{"compound": "TiNbAl6(112) surface", "space_group": "P4/mmm", "method": "DFT (r2SCAN)", "remark": "on (112), with the saddle 0.06 eV below the gas", "r²SCAN barrier height Eb for dissociative chemisorption of gaseous NH3 [eV]": 0.00}
{"compound": "Sr6In2O(110) surface", "space_group": "Fm-3m", "method": "DFT (r2SCAN)", "remark": "on the first side of (110), with the saddle 0.02 eV below the gas", "r²SCAN barrier height Eb for dissociative chemisorption of gaseous NH3 [eV]": 0.00}
{"compound": "Sr2Ag2Al", "space_group": "Immm", "system": "(100) surface", "method": "DFT (r2SCAN)", "remark": "on (100), N next to Sr, H to Ag and Sr", "r²SCAN barrier height Eb for dissociative chemisorption of gaseous NH3 [eV]": 0.31, "NH3 dissociation barrier relative to the adsorbed molecule at the r2SCAN level [eV]": 1.02, "DFT-r2SCAN transition-state energy for bond cleavage in NH3 [eV]": 0.31}
{"compound": "Heusler Ni2ZrGa(110) surface", "space_group": "Fm-3m", "method": "DFT (r2SCAN)", "remark": "on (110), with the saddle 0.42 eV below the gas", "r²SCAN barrier height Eb for dissociative chemisorption of gaseous NH3 [eV]": 0.00}